We ran r²SCAN on r²SCAN+rVV10 geometries on an unsupported 6-cation-layer HfO2 (001) slab cleaved from the monoclinic P21/c phase (lateral cell dimensions optimized, as-cut areas used, no adsorbates) (remark: not checked against measurements) and found that its specific surface energy (mean of both faces) is 1.6 J/m^2, its energy with respect to the bulk monoclinic (P21/c) phase is 430.8 meV per cation and its unsigned vacuum potential jump ΔV_vac between opposite faces is 0.00 eV. We ran r²SCAN+rVV10 on an unsupported 6-cation-layer Hf0.5Zr0.5O2 (010) slab cleaved from the monoclinic P21/c phase (Hf/Zr alternating plane by plane, coverage of 2 added O (as peroxide) per 27 Å² on each face) (remark: not checked against measurements) and found that its specific surface energy (mean of both faces, relative to the crystal and free O2 at 0 K) is 1.6 J/m^2, its energy with respect to the bulk monoclinic (P21/c) phase and isolated O2 at 0 K is 446.7 meV per cation, its oxygen adsorption energy E_ads per adatom in the peroxo configuration, with respect to the clean film and O2 (exothermic if negative) is -0.059 eV, its unsigned vacuum potential jump ΔV_vac between opposite faces is 0.02 eV and its change in ionization potential relative to the bare film (from the bulk VBM, averaged over both surfaces) is 0.02 eV.